According to r2SCAN+rVV10, a disordered solid solution of Sn0.486Ba0.514Te (space group #225) has a mixing energy of 59.3 meV/atom, an interaction parameter of mixing Ω_mix of 0.475 eV per shared site, a D_calc of 5.56 g/cm3 and a relative excess volume V^E/V_Vegard of 2.5 %.